First-principles data

Be₅ZnO₆ (P31m, trigonal)
functional: LDA
remark: doubtful: it includes the strain energy of another functional's geometry
BeO–ZnO mixing energy (P63mc endmembers as reference): 17.11 meV atom⁻¹